First-principles data

[r2SCAN molecular dynamics] Si3N4 (trisilicon tetranitride), N recoil, β-Si3N4 lattice, site on a triad axis, 3-fold coordinated by Si, cell size 182 atoms, temperature 0 K, recoil misaligned from [-1010] by ca. 3° and aimed 50° off a bonded neighbour, Si atom at a lateral offset of 1.3 Å and a forward distance of 1.1 Å, one event with 14.3 eV transferred to the struck atom (remark: may depend on what counts as a vacant site): final number of nitrogen vacancies (V_N) = 0.00, final number of silicon vacancies (V_Si) = 0.00